First-principles data

Crystal	Case	Method	Remark	Shortest bond length O-H [Å]	Longest bond length O-H [Å]	Shortest bond length O-Al [Å]	Longest bond length O-Al [Å]	Shortest hydrogen-bond length from H to its acceptor (donated to O) [Å]	Hydrogen-bond length from H to its acceptor (donated to Cl) [Å]
hydroxylated α-Al2O3(0001), with 15.3 bridging OH per nm²	surface O atom (bonded to 2 H and 2 Al; donating an H bond to Cl, donating 2 H bonds to O; level with the adsorbate-free surface's top heavy atom) beside reacted HCl (split into Cl (with no bond to the surface) and H (on O)), coverage 0.73 per nm²	r2SCAN+rVV10	other products may be lower	0.99	1.06	1.89	2.10	1.99	1.75